MACE-MPA-0+D3(BJ) (machine-learned potential) run on C3 Li1 N3 Na2 O3 (Cm) (remark: doubtful: the cell and its end members may not have kept one structure) finished: mixing enthalpy with respect to R3m NaNCO and R3m LiNCO = 0.823 meV per atom